Computed values

O4SZn2 (P2/c), +1.5% biaxial strain parallel to (001), zero out-of-plane strain
functional: DFT-LDA
calculated bandgap: 2.39 eV

O8TaW3 (Pmmm), under biaxial strain of -2.25% in the (100) plane
functional: DFT-LDA
calculated bandgap: 0.00 eV

ordered NbW0.5Mo0.5S4 (P-6m2), [11-20] axis strained uniaxially by -0.5%
functional: rev-vdW-DF2
calculated bandgap: 0.00 eV

MnTe2 (Pa-3), under biaxial strain of +1.5% in the (110) plane
functional: DFT (PBE)
calculated bandgap: 0.00 eV

S2W (P63/mmc), +2% uniaxial deformation along [11-20], cell otherwise fixed
functional: LDA (VWN)
calculated bandgap: 0.81 eV
measured: unstrained S2W (2H, P63/mmc): band gap = 1.4 eV (bulk, indirect)

ordered AgCl0.5I0.5 (R-3m)
functional: HSE06@PBE
calculated bandgap: 1.73 eV

Ge3SSeTe (I4mm)
functional: HSE06@PBE
calculated bandgap: 0.37 eV

MgPb4Se3Te2 (R3m)
functional: DFT (PBE)
calculated bandgap: 0.47 eV

demicheleite-(Cl) (BiSCl) (Pnma)
functional: r2SCAN+rVV10
calculated bandgap: 2.06 eV
measured: band gap = 1.89 eV (SbSI type)

C5GeSi5Sn (R3), under biaxial strain of -1% in the (0001) plane
functional: HSE06@PBE
remark: doubtful: the step to a band edge, which was taken from another method's bands, may not hold here
calculated bandgap: 2.56 eV

BaSc2HfO6 (R32)
functional: hybrid DFT (HSE06)
calculated bandgap: 4.19 eV

Fe2PdNiB2 (Fmm2), on the lattice of Fe2CoNiB2
functional: DFT (PBE)
calculated bandgap: 0.00 eV

Ir2Pd (I4/mmm), under biaxial strain of -0.8% in the (001) plane
functional: PBE+SOC
calculated bandgap: 0.00 eV

GeO4Ti (P-421m)
functional: hybrid DFT (HSE06)
calculated bandgap: 3.18 eV

TiMoN2 (P63/mmc)
functional: HSEsol
calculated bandgap: 0.00 eV

rock-salt OZn, under biaxial strain of +0.8% in the (001) plane
functional: DFT (PBEsol)
calculated bandgap: 0.74 eV
measured: unstrained OZn (hexagonal): band gap = 3.2 eV (300 K, direct)

O8Si3Ti (P3m1)
functional: hybrid DFT (HSE06)
calculated bandgap: 6.08 eV

ordered W0.25Mo0.75O3 (Pm), under biaxial strain of +1.5% in the (001) plane
functional: rev-vdW-DF2
calculated bandgap: 1.58 eV

O6TiZr2 (Immm), at 10 GPa
functional: WC
calculated bandgap: 1.93 eV

ordered CoNiGe0.5Si1.5 (Pm), [001] axis strained uniaxially by +1%
functional: DFT (PBEsol)
calculated bandgap: 0.00 eV

ordered GaSe0.75S0.25 (P3m1)
functional: PBE+D3(BJ)
calculated bandgap: 0.90 eV

B2NP (Cmm2)
functional: DFT-LDA
calculated bandgap: 0.65 eV

Hf2Si4CGe5 (P3m1)
functional: revPBE
calculated bandgap: 0.00 eV

Ruddlesden-Popper Ba2O4Sn (I4/mmm), under biaxial strain of +3% in the (001) plane
functional: HSE06@PBE
calculated bandgap: 4.11 eV